At the rev-vdW-DF2//r²SCAN+rVV10 level, the reaction HfCp(NMe2)3 → Hf(C5H5)(NMe2)2* + NMe2* (HfCp(NMe2)3 = (cyclopentadienyl)tris(dimethylamido)hafnium) on m-HfO<sub>2</sub>(-111) with surface hydroxyls present as bridging OH (2.3 nm⁻²) and terminal OH (2.3 nm⁻²) (1.31 nm² of surface per supercell) (remark: r2SCAN+rVV10 missed its lab check on barriers) shows an activation energy E<sub>a</sub> referenced to the adsorbed state of 0.42 eV and an E<sub>TS</sub> − E(separated reactants) of -0.65 eV.

According to r²SCAN+rVV10, MoCl5 adsorbed on a full inhibitor layer of octylphosphonic acid (bound by OctPO3H2 → PC8H18O3* + ½ H2; 5.0 per nm²) on clean TiN(100) (1.78 nm² of surface per supercell) (remark: the adsorbed precursor is ionized, so this holds only at about one per cell) has a nearest-neighbor distance from the molecule's Cl to inhibitor H of 2.84 Å, a vertical distance of the precursor's Mo above the undisturbed layer's highest heavy atom of 1.9 Å and a net Bader charge of the adsorbed molecule of -0.47 e.

At the r²SCAN+rVV10 level, the reaction O-H* + Mn(EtCp)2 → O-Mn(EtCp)* + EtCpH (Mn(EtCp)2 = bis(ethylcyclopentadienyl)manganese) on amorphous SiO<sub>2</sub> with 4.1 OH/nm² (1.45 nm² of surface per supercell) (remark: one patch of a glass that a learned potential made; the slab has a lower form) shows a ΔZPE‡ relative to the separated reactants of -0.10 eV.

At the transition-state theory on rev-vdW-DF2//r²SCAN+rVV10 level, the reaction Ru(EtCp)2 → C14H17Ru* + H* (by C-H scission; Ru(EtCp)2 = bis(ethylcyclopentadienyl)ruthenium) on bare (111) face of iridium (cell footprint 1.02 nm², gas pressure set to 10 Pa) (remark: this method missed its lab check on sticking probabilities; a higher saddle may lie on the way; crowded by its periodic images; with estimated vibrations) shows a decadic logarithm of the reverse reaction rate constant, k in s⁻¹, at 250 °C of 7.0 and a log10 of the reaction probability per impingement at T = 250 °C of 0.0.